Simulation summary

## Sr/Zr co-substituted wurtzite AlN with cation-site fractions of 4.17% Sr and 4.17% Zr, stress-free, one quasi-random Al44Sr2Zr2N48 cell, uniform polarization reversal through the layered hexagonal structure
HSE06 on r2SCAN+rVV10 geometries results
remark: not checked against measurements
ΔEsw (switching barrier): 234.8 meV per formula unit

## amorphous In-Zn oxide (In:Zn = 2:1), O atom (bonded to 3 In and 1 Zn at 1.99 to 2.29 Å), defect-free, quenched sample 8
r2SCAN with semicore states results
remark: such values missed their lab check; a learned potential made the glass
nuclear quadrupole coupling constant C_Q of ¹⁷O: -1.95 MHz